1. Mn3Co3Pt2 in P-4m2, #115, +0.5% uniaxial strain along [001]: PET-OMat-S (machine-learned potential) volume per atom 12.7 Å^3/atom
2. NaCrO2 in C2/m: HSEsol computed energy gap 4.62 eV
3. barium rhenium hydride in P63/mmc, #194, on the lattice of SrReH9: HSE06@PBE computed E_g (direct) 4.743 eV
4. ordered Cd0.5Hg0.5BeS2 in P3m1, #156: PET-OMat-S (machine-learned potential) volume per atom 20.1 Å^3/atom